First-principles data

1-hexyne adsorbed on a-SiO2 slab with 4.1 surface OH per nm² (1.45 nm² cell) was studied in r2SCAN+rVV10 (remark: one patch of a glass that a learned potential made; the slab has a lower form), where its shortest carbon–hydrogen distance, from the molecule to the surface equals 2.22 angstrom and its net molecular charge in the adsorbed state (Bader partitioning) equals 0.07 e.
(cyclopentadienyl)tris(dimethylamido)hafnium adsorbed on a full inhibitor layer of trichloro(propyl)silane (bound by Si(nPr)Cl3 + H* → SiC3H7Cl2* + HCl; 2.6 per nm²), less one molecule per cell, on a-Si3N4 slab terminated by NH2 (4.3 nm⁻²) and NH (4.3 nm⁻²) (1.16 nm² cell) was studied in r2SCAN+rVV10 (remark: one patch of a glass that a learned potential made; the slab has a lower form), where its shortest carbon–hydrogen distance, from the molecule to the surface equals 2.49 angstrom, its height of the precursor's Hf relative to the undisturbed layer's topmost non-H atom equals 2.2 angstrom and its net molecular charge in the adsorbed state (Bader partitioning) equals 0.00 e.